DFT results

HSE06 on HSE06+D3(BJ) geometries gives a Mo atom (bonded to 5 S at 2.36 to 2.38 Å; 2.4 Å from the defect's centre; 3.0 Å into the monolayer MoS2 from the other interface) at an S vacancy (charge +1; spin moment 1 μB; 1.5 Å into the monolayer MoS2 from the interface) in a stack of a-HfO2 on monolayer MoS2 (remark: one small model of the interface) an intrinsic-atomic-orbital (IAO) charge of Mo (ground state) of 0.40 e.